Calculated properties

compound & theory & remark & result \\
\hline
the reaction Rh(CH2CHCHCH2)(Cp)* + O* → Rh(Cp)* + CH2CHCHCH2O* on Rh(111) & rev-vdW-DF2 & DFT didn't follow the whole path & breaking Rh-C bond distance at the TS 3.20 Å; TS C···O distance (bond formation) 2.02 Å; rigid-slab imaginary frequency at the first-order saddle point, given as a positive number 448 cm⁻¹; q$_{Bader}$(ads) at the TS -0.74 e; ZPE correction to the forward barrier -0.11 eV \\
Rh(CH$_{2}$CHCH$_{2}$)(CO)* → Rh(CO)* + CH$_{2}$CHCH$_{2}$* on Al/Rh-terminated RhAl(110) & rev-vdW-DF2 & close to its periodic image, so may depend on the cell's size & breaking Rh-C bond distance at the TS 3.56 Å; rigid-slab imaginary frequency at the first-order saddle point, given as a positive number 96 cm⁻¹; q$_{Bader}$(ads) at the TS -1.51 e; ZPE correction to the forward barrier -0.07 eV \\
elementary step Rh(CH$_{2}$CHCH)(CO)$_{2}$* → Rh(CO)$_{2}$* + CH$_{2}$CHCH* on Si-terminated RhSi(011) in the MnP structure (b < a < c setting) & rev-vdW-DF2 & - & breaking Rh-C bond distance at the TS 2.71 Å; rigid-slab imaginary frequency at the first-order saddle point, given as a positive number 40 cm⁻¹; q$_{Bader}$(ads) at the TS -1.67 e; ZPE correction to the forward barrier -0.02 eV \\